{"compound": "polar orthorhombic HfO2", "space_group": "Pca21, #29", "system": "Mg-Mg pair (MgHf–MgHf)", "method": "DFT-HSE06", "net spin magnetic moment m_s at defect charge -2 [μB]": 0}